Computed values

| formula | system | theory | remark | result |
|---|---|---|---|---|
| bixbyite yttrium oxide | pair made of a nitrogen dopant on an oxygen site and a nitrogen dopant on an oxygen site, charge state -1, total spin 1/2, approximate point group C2 | DD-PBE0 on HSE06 geometries | this charge is never the stable one | sum of N atomic spin populations 0.95 electrons; sum of O atomic spin populations 0.03 electrons; sum of Y atomic spin populations 0.02 electrons |
| β-silicon nitride | niobium dopant on a silicon site, net charge 0, electron spin 1/2, roughly Cs local symmetry | DD-PBE0 on HSE06 geometries | - | sum of N atomic spin populations 0.19 electrons; sum of Nb atomic spin populations 0.72 electrons; sum of Si atomic spin populations 0.09 electrons |